DFT results

* Ti2MoCr (Fm-3m): LAK (remark: not the ground state) computed band gap 0.00 eV
* ZnTl₂SnSb₄ (zinc thallium tin antimonide) (#121): HISS computed band gap 0.00 eV